DFT results

La3LuO6 (Pm, No. 6), neutral lanthanum vacancy defect (site 1 of 3), 30 atoms per supercell
functional: DFT-PBEsol
net spin moment of the cell: 1 μB
largest spin moment on one atom: 0.317 μB

Pd9AuIn2 (P4/mmm)
functional: SCAN+rVV10
density of states within about 0.4 eV of the Fermi level: 0.812 states/eV per atom

Hg3STe2 (Cmc21, No. 36)
functional: DFT-PBEsol
remark: without LO-TO splitting
highest zone-center phonon frequency: 254 cm⁻¹

La6Ir2CoAu (R3, No. 146), silver replacing iridium (next to 1 Au and 6 La), site fraction 1/6
functional: DFT (LDA)
remark: doubtful: it includes the strain energy of another functional's geometry
substitution energy: 1.37 eV

Au4CuGa2 (Pbam, No. 55), (110) face, film 10.9 angstroms in thickness
functional: SevenNet-l3i5 (machine-learned potential)
surface energy: 0.64 J/m²

CuAl2PSe2 (F222, No. 22)
functional: DFT-PBEsol
remark: doubtful: it relaxed to a cell whose proportions differ from the given one's by over 8%
hole mass (harmonic mean over directions): 0.409 m_e
shear modulus (Hill average): 32.57 GPa
Young's modulus (Hill average): 85.74 GPa
elastic constant C11: 131.8 GPa
elastic constant C12: 40.19 GPa
elastic constant C13: 62.86 GPa

HfIrGe (Pnma, No. 62), (100) face, film 6.5 angstroms in thickness
functional: DFT-r2SCAN
mean distance to the nearest neighbour: 2.499 Å
distance between the film's outermost nuclei: 5.380 Å
shortest distance between two atoms: 2.406 Å

Nb3Mo9S6As2Se16 (P321, No. 150), intermediate defect pair
functional: HISS
remark: doubtful: it includes the strain energy of another functional's geometry
interaction energy of the pair (negative for attraction): 0.056 eV

In2GaN3 (P31m, No. 157), neutral indium vacancy defect (site 2 of 2), 36-site supercell, all Δμ = 0 relative to the elemental phases
functional: DFT-PBEsol
formation energy: 5.96 eV

TiCoAl5 (P4/mmm, No. 123)
functional: MACE-MPA-0 (machine-learned potential)
volume: 15.2 Å³ per atom

ZrSnS4, neutral tin-on-zirconium antisite in a sheet, 36 atoms per supercell
functional: DFT-HSE06
ionization potential: 7.32 eV

MgHgZnSe3 (P3m1, No. 156), indium replacing mercury, site fraction 1/4
functional: DFT-HSE06
computed widest gap near the Fermi level: 1.234 eV
computed gap between filled and empty levels: 0.000 eV

Pd2AuSn (P4/mmm, No. 123), neutral interstitial oxygen atom, 32-site supercell, all Δμ = 0 relative to the elemental phases
functional: BEEF-vdW
remark: doubtful: it relaxed to a cell whose proportions differ from the given one's by over 8%
formation energy: -0.22 eV

W2CrSe4Te2 (P3m1, No. 156), neutral chromium vacancy defect, 36 atoms per supercell
functional: r2SCAN+rVV10
remark: doubtful
mean outward shift of the defect site's first shell of neighbours: 0.129 Å
largest shift of a host atom: 0.250 Å

Hf3Ta2Ga3 (P-31m, No. 162), neutral gallium vacancy defect, 48 atoms per supercell
functional: DFT-PBEsol
density of states within about 0.4 eV of the Fermi level: 0.596 states/eV per atom

TiMo2NbC4 (C2/m, No. 12), (010) face, film 6.1 angstroms in thickness
functional: DFT-r2SCAN
work function: 4.04 eV